Simulation summary

Task: estimate the r²SCAN result for La6LuScO2 (Fm-3m, no. 225) (+0.5% biaxial strain in the (001) plane) (remark: without LO-TO splitting).
Answer: highest Γ-point phonon frequency 312 cm-1

Q: What does GGA-PBEsol give for Be2Zn2Se3Te (R3m, no. 160)?
A: The Θ_D (elastic) is 308.5 K.

Q: What does HSE give for KAgF2 (P63/mmc, no. 194)?
A: The computed direct band gap is 4.064 eV.

Q: What does GGA-PBEsol give for Mg6NbV2Pb3 (C2/m)?
A: The bulk modulus B_0 is 64 GPa.

Q: What does GW (G₀W₀@r2SCAN) give for SrCaMgS3 (C2/c)?
A: The computed VBM–CBM gap is 4.39 eV.

Task: estimate the LDA result for SiH3Br (Cmc21) (at 4 GPa).
Answer: lowest zone-centre optic mode frequency (negative when imaginary) 51.98 cm-1

Q: What does LDA give for Ti6Mn3TlIn2 (Cmmm)?
A: The mean atomic volume is 15.3 Å³/atom.

Q: What does LDA give for AgY2AsTe2 (I-4m2, no. 119)?
A: The hole conductivity effective mass (directional harmonic mean) is 0.606 mₑ.

Q: What does GGA-PBEsol give for Li2H4O2BrI (Pmm2)?
A: The one-third of the trace of the high-frequency dielectric tensor is 3.269 and the n_∞ (orientational average) is 1.808.

Q: What does HSE give for YScF6 (Fm-3m, no. 225)?
A: The computed direct band gap is 9.355 eV.

Q: What does HSE give for In6N3PAs2 (P31m, no. 157) (at 2 GPa)?
A: The electronic density of states near the Fermi level (within about 0.4 eV) is 0.096 states/eV per atom.

Task: estimate the GGA-PBEsol result for RbCsSc2Se4 (P-6m2).
Answer: lowest zone-centre optic mode frequency (negative when imaginary) 41.82 cm-1, one-third of the trace of the high-frequency dielectric tensor 6.841, n_∞ (orientational average) 2.616 and optical birefringence (extraordinary minus ordinary) -0.377